DFT results

a t-HfO2 (001) slab in vacuum (P42/nmc, 6 cation layers) (indexed on a 3.6 × 3.6 × 5.2 Å cell, with 1 × (O replaced by 2 Cl) on each face per 25 Å² cell) was studied in r2SCAN+rVV10 (remark: not checked against measurements; it may have no barrier to the lower form; only metastable), where its effective CN in cation plane 1, numbered from the surface inward and averaged over both faces equals 6.0, its effective CN in cation plane 2, numbered from the surface inward and averaged over both faces equals 7.1 and its effective CN in cation plane 3, numbered from the surface inward and averaged over both faces equals 7.1.
a t-Hf0.5Zr0.5O2 (100) slab in vacuum (P42/nmc, 12 cation layers) (indexed on a 3.6 × 3.6 × 5.2 Å cell, Hf and Zr in alternate planes, bare) was studied in r2SCAN+rVV10 (remark: not checked against measurements), where its effective CN in cation plane 1, numbered from the surface inward and averaged over both faces equals 5.6, its effective CN in cation plane 2, numbered from the surface inward and averaged over both faces equals 6.6, its effective CN in cation plane 3, numbered from the surface inward and averaged over both faces equals 6.2, its effective CN in cation plane 4, numbered from the surface inward and averaged over both faces equals 6.6, its effective CN in cation plane 5, numbered from the surface inward and averaged over both faces equals 6.3 and its effective CN in cation plane 6, numbered from the surface inward and averaged over both faces equals 6.5.
Within r2SCAN+rVV10, a t-ZrO2 (110) slab in vacuum (P42/nmc, 2 cation layers) (indexed on a 3.6 × 3.6 × 5.2 Å cell, in-plane lattice relaxed, with areas as cut, bare) (remark: not checked against measurements; the film left that phase as it relaxed, and what it became depends on the search) is found to have an effective CN in cation plane 1, numbered from the surface inward and averaged over both faces of 4.9.
Within r2SCAN+rVV10, an isolated ZnO(100) slab of 8 cation planes built from the B1 (Fm-3m) phase (2×2 cell, with 4 H2O taken up on each face per 36 Å² cell) (remark: not checked against measurements) is found to have an effective CN in cation plane 1, numbered from the surface inward and averaged over both faces of 5.4, an effective CN in cation plane 2, numbered from the surface inward and averaged over both faces of 5.7, an effective CN in cation plane 3, numbered from the surface inward and averaged over both faces of 6.0 and an effective CN in cation plane 4, numbered from the surface inward and averaged over both faces of 6.0.